Calculated properties

1. MoSeTe, neutral Te on the Se site (TeSe) (site 1 of 2) in a sheet, 36 atoms/cell: HSE06@PBE (remark: doubtful) calculated maximum gap around the Fermi energy 0.466 eV, calculated E_gap (HOMO-LUMO) 0.466 eV